Simulation summary

r2SCAN run on Cr2Mn5N2 (space group C2/m) finished: average volume of chromium atoms by Bader partitioning = 13.7 Å3, average volume of manganese atoms by Bader partitioning = 12.6 Å3, average volume of nitrogen atoms by Bader partitioning = 10.1 Å3
r2SCAN run on GaRhTa (space group #189) finished: principal EFG component Vzz at the Ta site = -14.6 ×10²¹ V/m², asymmetry parameter of the electric field gradient at Ta = 0.88, magnitude of e²qQ/h at the Ta site = 1118 MHz, highest-frequency Ta NQR line = 220 MHz, principal EFG component Vzz at the Ga site = 6.06 ×10²¹ V/m², asymmetry parameter of the electric field gradient at Ga = 0.27
r2SCAN run on Al8Ga3La3 (space group #71) finished: CIE L* = 84, a* coordinate in CIELAB color space = 1, CIELAB yellow-blue coordinate b* = 0.00, CIELAB chroma C* = 1
r²SCAN shifted to the HSE06 gap run on 6H-Ba3O9SrTa2 finished: n(0) = 1.92, ε_inf = 3.68, refractive index at 589 nm = 1.95, long-wavelength birefringence = 0.063, optical anisotropy Δn (589 nm) = 0.068, Abbe number = 41